Relaxed structures from a DFT study of these cases:
- a Ge vacancy with added H near the interface of pseudomorphic Si0.5Ge0.5 on Si(001)
- a Ge vacancy near the interface of pseudomorphic Si0.5Ge0.5 on Si(001)

They can include metastable forms and reference structures, such as a clean host or a free molecule. Learned potentials proposed many of the starting structures, and made any amorphous part.

A periodic cell (Ge59HSi180, net moment 1 μB), relaxed in r2SCAN:
240
Lattice="12.174 0 0 0 12.174 0 0 0 33.1968" pbc="T T T"
Ge 7.916 0.591 0.703
Si 11.594 1.815 0.692
Si 3.048 3.019 0.745
Si 6.678 4.265 0.686
Ge 10.347 5.47 0.684
Ge 1.834 6.67 0.728
Si 5.468 7.962 0.699
Ge 9.119 9.16 0.715
Ge 0.632 10.308 0.714
Si 4.272 11.57 0.736
Ge 0.032 0.017 2.125
Si 3.658 1.203 2.123
Ge 7.26 2.449 2.116
Ge 11.002 3.626 2.113
Si 2.417 4.817 2.121
Ge 6.082 6.111 2.065
Ge 9.789 7.317 2.143
Si 1.235 8.496 2.139
Si 4.899 9.761 2.104
Si 8.486 10.958 2.139
Si 1.87 0.607 3.528
Si 5.456 1.786 3.519
Ge 9.132 3.041 3.532
Si 0.633 4.256 3.531
Ge 4.234 5.479 3.504
Ge 7.904 6.733 3.541
Si 11.64 7.879 3.53
Ge 3.068 9.151 3.519
Si 6.686 10.357 3.52
Ge 10.325 11.553 3.519
Ge 1.232 2.424 4.949
Ge 4.874 3.618 4.93
Si 0.034 6.066 4.897
Si 3.668 7.311 4.908
Si 7.294 8.566 4.916
Ge 11 9.7 4.921
Si 2.474 10.997 4.923
Si 6.08 12.165 4.905
Ge 9.73 1.209 4.997
Ge 8.506 4.875 4.972
Si 7.851 0.605 6.323
Si 6.687 4.222 6.347
Ge 1.862 6.671 6.306
Ge 5.489 7.903 6.315
Ge 9.132 9.096 6.342
Si 4.272 11.594 6.295
Si 11.581 1.814 6.377
Si 3.059 3.05 6.351
Ge 10.405 5.477 6.353
Ge 0.65 10.409 6.352
Si 7.248 2.404 7.691
Si 11.001 3.624 7.728
Si 2.509 4.86 7.711
Ge 4.862 9.779 7.724
Ge 8.559 10.999 7.742
Si 0.011 0.037 7.792
Ge 3.655 1.22 7.755
Ge 6.114 6.043 7.773
Si 9.737 7.279 7.769
Ge 1.214 8.512 7.756
Ge 9.107 2.995 9.039
Si 5.492 1.859 9.147
Ge 0.684 4.262 9.099
Si 7.963 6.667 9.148
Si 1.808 0.643 9.17
Si 4.264 5.447 9.152
Ge 11.533 7.894 9.205
Ge 3.035 9.168 9.196
Ge 6.719 10.356 9.17
Si 10.392 11.56 9.162
Si 4.857 3.642 10.535
Ge 8.589 4.823 10.535
Si 2.396 11.03 10.547
Ge 6.125 0.059 10.582
Ge 9.764 1.226 10.563
Si 1.255 2.468 10.561
Si 0.056 6.036 10.557
Ge 3.673 7.273 10.58
Ge 7.341 8.469 10.576
Si 10.921 9.755 10.572
Si 3.056 3.081 11.943
Ge 6.707 4.195 11.945
Ge 0.538 10.522 11.95
Si 7.975 0.57 12.005
Ge 11.502 2.237 11.971
Ge 10.573 5.047 11.964
Si 1.814 6.693 11.952
Si 5.506 7.871 11.97
Si 9.182 9.036 11.977
Ge 4.22 11.62 11.955
Si 3.643 1.286 13.348
Si 2.415 4.883 13.345
Ge 9.786 7.075 13.339
Ge 1.185 8.568 13.323
Ge 4.889 9.726 13.329
Si 8.591 10.896 13.35
Si 12.076 0.238 13.366
Si 7.362 2.389 13.375
Ge 6.07 6.05 13.403
H 10.296 3.462 14.209
Ge 1.806 0.656 14.727
Si 0.608 4.278 14.706
Si 10.353 11.589 14.741
Ge 5.489 1.832 14.768
Si 4.205 5.451 14.781
Si 7.928 6.617 14.779
Ge 11.537 7.926 14.784
Ge 3.051 9.09 14.774
Ge 6.74 10.367 14.758
Si 9.04 3.038 14.885
Ge 9.687 1.183 16.208
Ge 1.19 2.496 16.171
Si 4.847 3.668 16.17
Si 8.464 4.857 16.224
Ge 0.005 6.05 16.171
Si 3.641 7.253 16.176
Ge 7.326 8.474 16.163
Si 10.938 9.787 16.152
Ge 2.419 10.965 16.172
Si 6.076 12.168 16.184
Si 5.453 7.885 17.542
Si 9.15 9.144 17.549
Si 0.571 10.346 17.549
Si 7.855 0.58 17.593
Si 11.543 1.829 17.571
Si 3.058 3.057 17.564
Si 6.645 4.265 17.57
Si 10.314 5.455 17.556
Si 1.841 6.687 17.572
Si 4.268 11.57 17.555
Si 12.161 0 18.917
Si 3.65 1.218 18.917
Si 7.273 2.434 18.924
Si 10.932 3.647 18.93
Si 2.437 4.867 18.934
Si 6.062 6.088 18.934
Si 9.744 7.304 18.904
Si 1.204 8.522 18.909
Si 4.859 9.726 18.9
Si 8.5 10.938 18.933
Si 1.819 0.604 20.273
Si 5.462 1.824 20.294
Si 9.106 3.038 20.284
Si 0.598 4.255 20.278
Si 4.25 5.478 20.304
Si 7.909 6.7 20.269
Si 11.562 7.904 20.277
Si 3.033 9.131 20.27
Si 6.676 10.326 20.284
Si 10.333 11.564 20.279
Si 9.724 1.213 21.643
Si 1.208 2.429 21.637
Si 8.511 4.872 21.637
Si 12.169 6.082 21.642
Si 3.638 7.311 21.646
Si 7.295 8.511 21.646
Si 10.948 9.735 21.635
Si 2.429 10.955 21.637
Si 6.077 12.163 21.64
Si 4.86 3.649 21.656
Si 7.902 0.599 23.003
Si 11.555 1.823 22.999
Si 3.03 3.039 23.005
Si 6.691 4.261 23.006
Si 10.34 5.475 22.999
Si 1.816 6.695 23.006
Si 5.469 7.907 23.006
Si 9.124 9.126 23
Si 0.601 10.345 22.997
Si 4.252 11.561 23.002
Si 3.645 1.214 24.363
Si 7.301 2.43 24.362
Si 10.951 3.65 24.361
Si 2.427 4.868 24.365
Si 6.079 6.083 24.369
Si 9.734 7.3 24.363
Si 1.208 8.522 24.364
Si 4.864 9.736 24.363
Si 8.517 10.95 24.364
Si 12.167 12.171 24.36
Si 1.819 0.608 25.721
Si 5.474 1.823 25.721
Si 9.128 3.037 25.724
Si 0.602 4.261 25.724
Si 4.254 5.471 25.726
Si 7.91 6.691 25.725
Si 11.558 7.912 25.726
Si 3.038 9.127 25.721
Si 6.69 10.342 25.724
Si 10.343 11.562 25.724
Si 9.738 1.214 27.088
Si 1.216 2.436 27.083
Si 4.869 3.646 27.086
Si 8.52 4.863 27.086
Si 12.169 6.087 27.088
Si 3.645 7.3 27.081
Si 7.301 8.517 27.085
Si 10.951 9.738 27.088
Si 2.433 10.956 27.079
Si 6.084 12.17 27.082
Si 7.908 0.605 28.445
Si 11.568 1.824 28.446
Si 3.043 3.042 28.445
Si 6.695 4.252 28.448
Si 10.345 5.473 28.448
Si 1.824 6.696 28.448
Si 5.473 7.903 28.439
Si 9.124 9.129 28.449
Si 0.61 10.349 28.441
Si 4.258 11.563 28.441
Si 0.014 0.001 29.806
Si 3.652 1.215 29.805
Si 7.301 2.425 29.813
Si 10.961 3.648 29.81
Si 2.44 4.87 29.807
Si 6.08 6.078 29.805
Si 9.73 7.3 29.806
Si 1.218 8.528 29.805
Si 4.869 9.732 29.793
Si 8.52 10.958 29.81
Si 1.839 0.602 31.179
Si 5.469 1.825 31.175
Si 9.134 3.033 31.167
Si 0.621 4.251 31.167
Si 4.261 5.475 31.179
Si 7.9 6.692 31.167
Si 11.561 7.915 31.155
Si 3.051 9.13 31.164
Si 6.686 10.345 31.159
Si 10.359 11.569 31.157
Si 9.773 1.217 32.529
Si 1.24 2.431 32.543
Si 4.85 3.645 32.549
Si 8.49 4.852 32.515
Si 0.008 6.089 32.497
Si 3.67 7.315 32.53
Si 7.282 8.521 32.521
Si 10.96 9.743 32.509
Si 2.476 10.954 32.538
Si 6.062 12.162 32.523

A periodic cell (Ge59HSi180, net moment 1 μB), relaxed in r2SCAN:
240
Lattice="12.174 0 0 0 12.174 0 0 0 33.1968" pbc="T T T"
Ge 7.899 0.613 0.699
Si 11.58 1.833 0.69
Si 3.033 3.041 0.749
Si 6.663 4.286 0.688
Ge 10.332 5.489 0.683
Ge 1.818 6.688 0.73
Si 5.451 7.981 0.701
Ge 9.101 9.181 0.712
Ge 0.618 10.326 0.714
Si 4.257 11.59 0.736
Ge 0.011 0.036 2.124
Si 3.636 1.224 2.126
Ge 7.239 2.47 2.115
Ge 10.981 3.646 2.111
Si 2.399 4.842 2.128
Ge 6.06 6.134 2.07
Ge 9.762 7.34 2.14
Si 1.211 8.516 2.14
Si 4.874 9.783 2.107
Si 8.459 10.982 2.135
Si 1.843 0.635 3.531
Si 5.43 1.82 3.522
Ge 9.105 3.075 3.53
Si 0.605 4.285 3.53
Ge 4.21 5.518 3.516
Ge 7.876 6.771 3.547
Si 11.605 7.915 3.527
Ge 3.037 9.184 3.522
Si 6.657 10.392 3.522
Ge 10.292 11.588 3.512
Si 6.045 0.026 4.909
Ge 4.842 3.652 4.936
Si 12.164 6.099 4.887
Si 3.639 7.357 4.921
Si 7.262 8.609 4.924
Ge 10.954 9.739 4.917
Si 2.433 11.028 4.932
Ge 9.696 1.243 4.993
Ge 1.197 2.453 4.95
Ge 8.471 4.91 4.971
Si 7.815 0.652 6.323
Ge 1.809 6.72 6.29
Ge 5.456 7.971 6.335
Si 4.232 11.634 6.3
Si 11.539 1.858 6.378
Si 3.02 3.087 6.352
Si 6.651 4.27 6.352
Ge 10.363 5.523 6.354
Ge 9.091 9.152 6.355
Ge 0.589 10.464 6.352
Si 7.208 2.449 7.692
Si 10.949 3.668 7.727
Si 2.442 4.907 7.688
Ge 1.144 8.558 7.736
Si 12.127 0.09 7.808
Ge 3.605 1.255 7.762
Ge 6.068 6.098 7.775
Si 9.69 7.327 7.77
Ge 4.838 9.853 7.761
Ge 8.521 11.063 7.761
Ge 9.057 3.047 9.047
Si 5.446 1.903 9.139
Ge 0.629 4.308 9.095
Si 4.186 5.512 9.114
Si 1.75 0.694 9.181
Si 7.912 6.738 9.153
Ge 11.479 7.942 9.213
Ge 2.958 9.23 9.161
Ge 6.696 10.469 9.228
Si 10.335 11.641 9.204
Si 4.749 3.691 10.467
Ge 8.499 4.876 10.527
Ge 3.569 7.335 10.528
Si 2.346 11.072 10.541
Ge 9.708 1.318 10.625
Si 1.185 2.522 10.571
Si 12.155 6.066 10.56
Ge 7.304 8.549 10.591
Si 10.879 9.813 10.577
Ge 6.119 0.194 10.674
Si 3.001 3.113 11.925
Ge 6.55 4.294 11.864
Si 1.749 6.723 11.944
Si 5.388 7.987 11.886
Ge 4.171 11.67 11.943
Ge 11.456 2.315 12.025
Ge 10.471 5.093 11.96
Si 9.147 9.139 12.005
Ge 0.501 10.559 11.963
Si 7.944 0.804 12.171
Si 3.539 1.297 13.327
Si 2.377 4.905 13.32
Ge 5.915 6.171 13.267
Ge 9.749 7.125 13.334
Ge 1.143 8.591 13.329
Ge 4.841 9.786 13.319
Si 12.034 0.28 13.374
Si 8.558 11.022 13.39
Si 7.152 2.701 13.522
Si 7.813 6.568 14.613
Ge 1.754 0.657 14.745
Ge 5.34 1.802 14.771
H 10.961 3.853 14.814
Si 0.629 4.269 14.755
Si 4.166 5.45 14.754
Ge 11.51 7.94 14.812
Ge 3.03 9.095 14.768
Ge 6.727 10.341 14.751
Si 10.329 11.703 14.786
Si 7.812 4.319 15.263
Si 9.838 3.682 15.903
Ge 7.34 8.397 16.119
Ge 1.175 2.468 16.231
Si 4.707 3.625 16.169
Ge 0.132 6.091 16.199
Si 3.674 7.259 16.159
Si 10.934 9.837 16.158
Ge 2.422 10.966 16.175
Si 6.082 12.161 16.167
Ge 9.775 1.308 16.336
Si 6.641 4.158 17.358
Si 5.486 7.865 17.517
Si 9.17 9.066 17.51
Si 7.883 0.565 17.571
Si 3.007 3.02 17.614
Si 10.544 5.233 17.559
Si 1.931 6.689 17.599
Si 0.596 10.308 17.561
Si 4.289 11.553 17.552
Si 11.645 1.724 17.726
Si 6.136 6.007 18.802
Si 9.757 7.155 18.797
Si 3.683 1.189 18.933
Si 7.31 2.429 18.865
Si 1.236 8.49 18.917
Si 4.885 9.699 18.887
Si 8.527 10.883 18.892
Si 2.466 4.847 18.966
Si 0.076 12.073 19.006
Si 11.093 3.561 19.07
Si 7.935 6.629 20.204
Si 11.564 7.814 20.219
Si 1.895 0.552 20.331
Si 5.514 1.815 20.274
Si 9.145 3.009 20.267
Si 4.338 5.429 20.25
Si 3.068 9.101 20.272
Si 6.708 10.299 20.263
Si 10.35 11.504 20.275
Si 0.704 4.22 20.392
Si 9.745 1.172 21.627
Si 4.903 3.622 21.649
Si 8.54 4.836 21.621
Si 3.697 7.262 21.61
Si 7.327 8.458 21.596
Si 10.959 9.655 21.603
Si 6.116 12.141 21.621
Si 1.283 2.372 21.698
Si 0.026 6.061 21.666
Si 2.486 10.903 21.672
Si 7.931 0.569 22.998
Si 11.577 1.786 22.994
Si 3.095 3.008 23.035
Si 6.725 4.234 23.002
Si 10.359 5.447 22.998
Si 1.867 6.674 22.994
Si 5.509 7.875 22.983
Si 9.14 9.075 22.98
Si 0.616 10.294 22.975
Si 4.307 11.534 23.012
Si 8.539 10.911 24.348
Si 0.008 12.128 24.345
Si 3.692 1.181 24.38
Si 7.327 2.402 24.359
Si 10.969 3.619 24.355
Si 2.456 4.846 24.364
Si 6.106 6.058 24.361
Si 9.75 7.269 24.362
Si 1.243 8.494 24.358
Si 4.908 9.702 24.357
Si 1.836 0.584 25.707
Si 5.508 1.803 25.734
Si 9.146 3.017 25.723
Si 0.619 4.243 25.715
Si 4.277 5.46 25.724
Si 7.926 6.671 25.728
Si 11.581 7.889 25.716
Si 3.066 9.115 25.713
Si 6.719 10.317 25.724
Si 10.358 11.533 25.715
Si 9.751 1.19 27.081
Si 1.227 2.416 27.071
Si 4.884 3.633 27.085
Si 8.531 4.843 27.086
Si 0.007 6.068 27.083
Si 3.661 7.289 27.078
Si 7.318 8.497 27.09
Si 10.968 9.716 27.082
Si 2.449 10.942 27.073
Si 6.107 12.148 27.085
Si 7.922 0.595 28.447
Si 11.576 1.815 28.439
Si 3.049 3.035 28.438
Si 10.353 5.466 28.446
Si 1.831 6.691 28.442
Si 5.481 7.898 28.441
Si 9.138 9.119 28.448
Si 0.621 10.342 28.435
Si 4.268 11.558 28.438
Si 6.703 4.246 28.451
Si 3.654 1.213 29.801
Si 7.304 2.42 29.813
Si 10.963 3.641 29.806
Si 2.44 4.866 29.802
Si 6.081 6.075 29.806
Si 9.734 7.293 29.807
Si 1.22 8.523 29.802
Si 4.87 9.729 29.793
Si 8.527 10.95 29.811
Si 0.018 12.17 29.802
Si 1.837 0.61 31.177
Si 5.464 1.833 31.174
Si 9.131 3.039 31.166
Si 0.617 4.257 31.164
Si 4.255 5.481 31.178
Si 7.896 6.698 31.167
Si 11.559 7.92 31.154
Si 3.047 9.136 31.163
Si 6.683 10.352 31.158
Si 10.359 11.574 31.156
Si 9.764 1.224 32.526
Si 1.232 2.441 32.543
Si 4.841 3.654 32.55
Si 8.48 4.86 32.515
Si 12.173 6.096 32.497
Si 3.659 7.323 32.531
Si 7.269 8.529 32.52
Si 10.951 9.75 32.508
Si 2.467 10.963 32.536
Si 6.051 12.171 32.52

A periodic cell (Ge59HSi180, charge +1), relaxed in r2SCAN:
240
Lattice="12.174 0 0 0 12.174 0 0 0 33.1968" pbc="T T T"
Ge 7.905 0.603 0.7
Si 11.587 1.827 0.685
Si 3.041 3.03 0.741
Si 6.67 4.272 0.683
Ge 10.341 5.479 0.677
Ge 1.83 6.678 0.724
Si 5.462 7.97 0.697
Ge 9.112 9.17 0.711
Ge 0.623 10.319 0.708
Si 4.263 11.579 0.733
Ge 0.022 0.031 2.117
Si 3.648 1.215 2.119
Ge 7.246 2.46 2.117
Ge 10.992 3.638 2.108
Si 2.411 4.828 2.119
Ge 6.069 6.117 2.062
Ge 9.781 7.326 2.136
Si 1.222 8.507 2.128
Si 4.888 9.77 2.101
Si 8.474 10.971 2.133
Si 1.859 0.624 3.521
Si 5.438 1.803 3.523
Ge 9.121 3.055 3.526
Si 0.623 4.271 3.525
Ge 4.224 5.49 3.509
Ge 7.893 6.742 3.531
Si 11.631 7.891 3.522
Ge 3.051 9.161 3.51
Si 6.673 10.377 3.515
Ge 10.313 11.573 3.507
Si 6.068 0.011 4.907
Ge 1.219 2.441 4.943
Ge 4.855 3.631 4.946
Si 0.02 6.079 4.893
Si 3.637 7.324 4.905
Si 7.276 8.578 4.896
Ge 10.988 9.72 4.9
Si 2.462 11.012 4.909
Ge 9.717 1.225 4.991
Ge 8.49 4.887 4.966
Si 7.84 0.635 6.325
Ge 10.389 5.493 6.345
Ge 1.838 6.676 6.319
Ge 5.461 7.932 6.29
Ge 9.118 9.112 6.308
Ge 0.642 10.424 6.331
Si 4.254 11.614 6.29
Si 11.571 1.829 6.369
Si 3.029 3.07 6.368
Si 6.676 4.239 6.352
Si 7.253 2.435 7.713
Si 10.984 3.64 7.72
Ge 6.064 6.078 7.74
Si 9.715 7.308 7.739
Ge 1.192 8.534 7.747
Ge 4.844 9.802 7.715
Ge 8.539 11.003 7.713
Si 0.01 0.049 7.771
Ge 3.636 1.235 7.757
Si 2.46 4.865 7.751
Si 5.476 1.887 9.146
Ge 9.121 3.034 9.069
Si 7.905 6.743 9.084
Si 10.387 11.546 9.108
Si 1.796 0.64 9.177
Ge 0.621 4.249 9.157
Si 4.242 5.463 9.155
Ge 11.511 7.907 9.187
Ge 3.023 9.171 9.188
Ge 6.701 10.402 9.157
Ge 9.753 1.179 10.507
Si 4.824 3.657 10.54
Ge 8.49 4.928 10.457
Si 10.914 9.773 10.546
Si 2.406 11.026 10.547
Ge 6.123 0.11 10.587
Si 1.236 2.442 10.596
Si 0.006 6.071 10.569
Ge 3.633 7.273 10.585
Ge 7.299 8.522 10.559
Ge 6.697 4.23 11.928
Ge 10.324 5.454 11.943
Si 9.119 9.21 11.944
Ge 0.58 10.399 11.935
Si 7.983 0.68 12.005
Ge 11.537 1.87 12
Si 3.043 3.064 11.97
Si 1.784 6.638 11.972
Si 5.471 7.898 11.957
Ge 4.236 11.637 11.954
Si 7.716 2.606 13.347
Ge 9.67 7.349 13.331
Ge 1.196 8.505 13.333
Ge 4.889 9.745 13.331
Si 8.581 11.023 13.346
Si 0.018 0.04 13.383
Si 3.775 1.317 13.36
Si 10.529 3.58 13.389
Si 2.274 4.81 13.369
Ge 5.985 6.062 13.379
Ge 1.905 0.651 14.732
Ge 5.731 1.915 14.733
Si 0.346 4.186 14.699
Si 7.869 6.645 14.731
Ge 6.755 10.385 14.748
Si 4.124 5.42 14.771
Ge 11.512 7.953 14.789
Ge 3.059 9.083 14.777
Si 10.382 11.6 14.752
H 9.312 2.47 15.595
Si 4.87 3.664 16.143
Si 6.125 0.026 16.176
Ge 1.172 2.473 16.158
Si 8.482 4.97 16.212
Ge 12.152 6.051 16.152
Si 3.637 7.241 16.17
Ge 7.314 8.491 16.187
Si 10.943 9.806 16.177
Ge 2.451 10.96 16.185
Ge 9.752 1.165 16.284
Si 3.063 3.049 17.524
Si 6.687 4.242 17.518
Si 1.83 6.671 17.547
Si 5.449 7.873 17.542
Si 4.306 11.579 17.543
Si 7.89 0.551 17.615
Si 11.596 1.794 17.629
Si 10.331 5.436 17.555
Si 9.162 9.126 17.557
Si 0.592 10.349 17.559
Si 3.652 1.219 18.899
Si 7.297 2.427 18.915
Si 10.948 3.632 18.941
Si 2.446 4.856 18.909
Si 6.095 6.08 18.917
Si 9.742 7.295 18.917
Si 1.21 8.507 18.897
Si 4.875 9.729 18.897
Si 8.516 10.914 18.958
Si 0.018 12.145 18.963
Si 1.849 0.594 20.29
Si 5.47 1.825 20.275
Si 9.119 3.029 20.288
Si 0.618 4.251 20.276
Si 4.266 5.46 20.278
Si 7.918 6.684 20.276
Si 11.578 7.889 20.276
Si 3.042 9.123 20.256
Si 6.686 10.309 20.293
Si 10.349 11.545 20.299
Si 9.732 1.202 21.648
Si 1.22 2.423 21.639
Si 4.868 3.643 21.648
Si 8.521 4.86 21.644
Si 0.011 6.073 21.644
Si 3.658 7.301 21.627
Si 10.957 9.715 21.645
Si 2.446 10.939 21.642
Si 6.082 12.162 21.63
Si 7.302 8.499 21.656
Si 7.905 0.593 23
Si 11.565 1.817 22.998
Si 3.04 3.036 23.004
Si 6.696 4.253 23.005
Si 10.353 5.467 23
Si 1.836 6.69 22.998
Si 5.474 7.896 23.006
Si 9.133 9.112 23.007
Si 0.614 10.334 22.998
Si 4.266 11.553 23.002
Si 3.651 1.208 24.359
Si 7.304 2.424 24.361
Si 10.958 3.643 24.362
Si 2.436 4.864 24.363
Si 6.084 6.075 24.369
Si 9.742 7.29 24.367
Si 1.221 8.514 24.363
Si 4.873 9.729 24.363
Si 8.52 10.944 24.362
Si 12.172 12.163 24.357
Si 1.824 0.604 25.718
Si 5.477 1.818 25.72
Si 9.131 3.034 25.722
Si 0.608 4.26 25.722
Si 4.259 5.468 25.728
Si 7.914 6.685 25.726
Si 11.567 7.908 25.725
Si 3.045 9.126 25.721
Si 6.697 10.336 25.724
Si 10.346 11.558 25.721
Si 9.74 1.211 27.085
Si 1.217 2.434 27.08
Si 4.87 3.642 27.085
Si 8.521 4.858 27.086
Si -0.001 6.084 27.087
Si 3.649 7.299 27.081
Si 7.305 8.512 27.085
Si 10.955 9.735 27.085
Si 2.435 10.955 27.078
Si 6.086 12.167 27.08
Si 7.908 0.605 28.442
Si 11.568 1.826 28.443
Si 3.043 3.042 28.443
Si 6.695 4.251 28.447
Si 10.346 5.474 28.446
Si 1.826 6.698 28.446
Si 5.475 7.904 28.439
Si 9.127 9.129 28.447
Si 0.611 10.351 28.439
Si 4.259 11.564 28.439
Si 0.011 0.004 29.804
Si 3.649 1.216 29.803
Si 7.299 2.425 29.811
Si 10.959 3.649 29.807
Si 2.439 4.872 29.803
Si 6.08 6.079 29.803
Si 9.73 7.3 29.805
Si 1.217 8.531 29.802
Si 4.867 9.733 29.791
Si 8.518 10.959 29.807
Si 1.835 0.608 31.176
Si 5.464 1.829 31.172
Si 9.13 3.038 31.163
Si 0.619 4.257 31.162
Si 4.259 5.48 31.176
Si 7.898 6.696 31.164
Si 11.559 7.921 31.153
Si 3.048 9.135 31.162
Si 6.683 10.35 31.157
Si 10.354 11.576 31.154
Si 9.765 1.224 32.526
Si 1.235 2.439 32.538
Si 4.845 3.65 32.544
Si 8.484 4.857 32.512
Si 0.004 6.094 32.493
Si 3.666 7.321 32.526
Si 7.276 8.525 32.518
Si 10.952 9.75 32.504
Si 2.47 10.961 32.533
Si 6.054 12.167 32.52
